Calculated properties

| Formula | Space group | Case | Functional | Polycrystalline transverse sound velocity [km/s] | Debye temperature derived from elastic moduli [K] |
|---|---|---|---|---|---|
| Ga2SeS | Cm | - | rev-vdW-DF2 | 1.947 | 225.1 |
| K3Ag2AuAs2 | P2_1/m | - | PET-OMat-S (machine-learned potential) | 1.323 | 143.7 |
| InGa2AlSb4 | I-4 | - | r2SCAN meta-GGA | 2.418 | 255.9 |
| verbeekite (palladium diselenide) | - | - | rVV10 | 1.972 | 235.4 |
| SnSi4C5 | P3m1 | - | GFN1-xTB (tight binding) | 5.419 | 789.6 |
| Ba2PtCu | P2_1/m | - | r2SCAN meta-GGA | 1.437 | 152.0 |
| HfTi2N | Cmmm | - | DFT (PBEsol) | 3.433 | 465.6 |
| TiCr2Ag9 | P4/mmm | in the TiCr2Pt9 lattice | r2SCAN meta-GGA | 2.043 | 280.0 |
| Cd2Zn2SeTe3 | Pmm2 | - | Stillinger-Weber (force field) | 1.983 | 213.8 |
| Ta3WB4 | P-1 | - | MACE-MPA-0 (machine-learned potential) | 3.795 | 562.4 |
| C15 NpOs2 | - | - | r2SCAN meta-GGA | 1.621 | 208.9 |
| C6N4 | Pm-3m | - | HSE06+D3(BJ) | 10.48 | 1850 |
| Ag3NbS2Se2 | Cmm2 | - | r2SCAN meta-GGA | 1.548 | 168.3 |
| Hf2SiGeO8 | Cmmm | - | r2SCAN meta-GGA | 4.190 | 634.8 |
| CrCu2ZnN | P4/mmm | - | DFT (PBEsol) | 3.103 | 461.1 |
| Co3AgAl4 | P3m1 | - | rVV10 | 2.536 | 352.3 |